Computed values

compound & case & theory & remark & ¹⁷O C_Q [MHz] \\
\hline
low-density a-InGaZnO4 (ρ = 5.24 g/cm³) & O atom (bonded to 3 In and 1 Zn; 3.42 Å from the defect) at an O vacancy holding two H (charge +2; as one H on metal and a hydroxyl; the missing O was bonded to 2 Ga and 1 Zn; nearest metals Ga at 1.8 Å, Zn at 2.0 Å, Ga at 2.7 Å, Zn at 3.1 Å and Zn at 3.6 Å) & HSE06 on r2SCAN geometries & such values missed their lab check; a learned potential made the glass & 2.46 \\